First-principles data

crystal  space group  theory  remark  result
Ga2Si2O7  C2/c  DFT-r2SCAN  -  density 4.21 g/cm³; energy above competing phases 27 meV/atom; cohesive energy 5.74 eV/atom
Cu2CaO4  I41/a, no. 88  AMSET without the carriers' screening of phonons (r2SCAN's bands fitted to HSE06's, with spin-orbit coupling)  -  mobility of electrons at 600 K by AMSET 7 cm²/(V s); peak power factor with electrons at 600 K by AMSET 8.3 μW/(cm K²); Seebeck coefficient with 10¹⁹ electrons per cm³ at 600 K by AMSET -461 μV/K; peak figure of merit with electrons at 600 K for an assumed lattice 0.40; mobility of electrons at 600 K by AMSET along the second-best axis 8 cm²/(V s); rate at which polar phonons scatter electrons in the pure crystal at 600 K 115.4 per ps
UCr2O6  P-31m, no. 162  DFT-r2SCAN  -  shear modulus 87 GPa; Young's modulus 231 GPa
Ga3Te4  P-43m  r2SCAN+rVV10  -  width of the clear window above the lowest plasmon 0.00 eV; width of the hyperbolic range of photon energy 0.00 eV; chroma C* 8; lightness L* 64; redness a* -6; yellowness b* -6
CaAl2O4  P21/m  r2SCANh  without LO-TO splitting  top optical phonon 765 cm-1
HfSeS  P3m1, no. 156  r2SCAN+rVV10  -  lattice thermal conductivity along a at 300 K by the Boltzmann equation in r2SCAN 14.50 W/(m K); lattice thermal conductivity along b at 300 K by the Boltzmann equation in r2SCAN 14.50 W/(m K); lattice thermal conductivity along c at 300 K by the Boltzmann equation in r2SCAN 2.39 W/(m K); free path beyond which half of the heat is carried at 300 K by the Boltzmann equation in r2SCAN 71.9 nm; mean lattice thermal conductivity with one isotope of each element at 300 K by the Boltzmann equation in r2SCAN 10.55 W/(m K); share of the heat-carrying phonons' scattering that is by four-phonon collisions at 300 K by the Boltzmann equation in r2SCAN 6.6 %
Ge2Se3(0001) surface  R-3m, no. 166  r2SCAN+rVV10  -  work function 5.1 eV
D024 Pd3Hf  -  the bands' velocities (r2SCAN, with PBEsol's spin-orbit correction)  -  plasma energy in r2SCAN, with any correction for spin-orbit coupling 2.76 eV